Computed values

formula & symmetry & system & theory & remark & width-normalized ballistic conductance [G₀/nm] & ballistic electrical conductance divided by cross-section area [×10¹⁵ S/m²] & area-normalized ballistic conductance relative to bulk & relative conductivity σ/σ_bulk (constant-τ approximation, same τ for both) \\
\hline
WSi2 & I4/mmm & free-standing 1.36 nm thick (110) film, 6 atomic layers, 300 K, current along [1-10] & PBEsol on rescaled r2SCAN geometries & not checked against measurements & 8.85 & 0.503 & 3.66 & 1.83 \\